Computed values

formula; system; method; remark; shortest Ni-Cu contact [Å]; QTAIM (Bader) atomic charge of the Ni solute [e]; grain boundary expansion relative to the clean boundary, measured along the boundary normal [Å]
Ni at the Σ11 (332)[1-10] STGB of Cu (fcc); substituting for Cu, 0.83 solute atoms per nm²; DFT (r2SCAN); the solute's site lies off the boundary plane; 2.38; -0.07; -0.01